GaPbSb (space group I4mm, no. 107)
functional: r2SCAN, intrinsic part, bands filled at 300 K
spin Hall conductivity in r2SCAN with the spin along its own flow: 204 ħ/e S/cm
spin Hall conductivity in r2SCAN: 1 ħ/e S/cm

tetragonal Mo5Si3
functional: r2SCAN, intrinsic part, bands filled at 300 K
spin Hall conductivity in r2SCAN with the spin along its own flow: 101 ħ/e S/cm
spin Hall conductivity in r2SCAN: 5 ħ/e S/cm

ZrS5 (space group Cmcm, no. 63)
functional: r2SCAN, intrinsic part, bands filled at 300 K
spin Hall conductivity in r2SCAN with the spin along its own flow: 233 ħ/e S/cm
spin Hall conductivity in r2SCAN: 156 ħ/e S/cm

YAlGe (space group Cmcm, no. 63)
functional: r2SCAN, intrinsic part, bands filled at 300 K
spin Hall conductivity in r2SCAN with the spin along its own flow: 84 ħ/e S/cm
spin Hall conductivity in r2SCAN: -116 ħ/e S/cm